Computed values

1. AgAl2CuO4 [P-6m2, No. 187], under an applied pressure of 9 GPa: PET-MAD-S 1.6 (machine-learned potential) atomic volume 10 Å³ per atom
2. Y2VPO8 [I-4m2], -1% biaxial strain in the (001) plane: PBEsol atomic volume 12 Å³ per atom
3. Ti2CN [C2/m], C2/m order: PET-OMat-S (machine-learned potential) atomic volume 10 Å³ per atom
4. Bi2Se [I41/amd, No. 141]: PBEsol atomic volume 31 Å³ per atom
5. Co6Nb7 [R-3m, No. 166], uniaxial strain ∥ [0001]: -1%: PBEsol atomic volume 14 Å³ per atom
6. Si11Sn [Cm, No. 8], under an applied pressure of 2 GPa: PBE atomic volume 23 Å³ per atom
7. N2O3Zr3 [Cmc21, No. 36]: PBEsol atomic volume 14 Å³ per atom
8. O6SnSrTi2 [I-42m, No. 121]: PBEsol atomic volume 12 Å³ per atom